With r2SCAN ΔSCF on r2SCAN+rVV10 geometries, we obtain for an Al atom (in C2H6Al; bonded to 2 C, and to 2 Ge of the surface) of the adsorbed product of the step AlMe3 → AlMe2* + Me* on p(2×2) asymmetric-dimer reconstruction of clean Ge(100) (adsorbed at an areal density of 0.78/nm²) (remark: its lab check passed, but had no case like this; its calibration, in a metal, may not carry over; the product may have lower forms) an Al 2p3/2 core-level binding energy (CLBE, from the surface's pre-adsorption vacuum level, aligned to one measured peak) of 77.26 eV. With r2SCAN ΔSCF on r2SCAN+rVV10 geometries, we obtain for an Al atom (in C4H10Al; bonded to 2 C, and to 2 O of the surface) of reacted AlEt3 (split into C4H10Al (on O) and C2H5 (on Zn)) on hydroxylated w-ZnO(0001) with a bridging OH coverage of 5.6 nm⁻² (adsorbed at an areal density of 0.92/nm²) (remark: its lab check passed, but had no case like this; the slab has an unscreened polarization field; the slab's own field lowers the top's lines by roughly 0.2 eV against the substrate's; its calibration, in a metal, may not carry over; other products may be lower) an Al 2p3/2 core-level binding energy (CLBE, from the surface's pre-adsorption vacuum level, aligned to one measured peak) of 76.40 eV.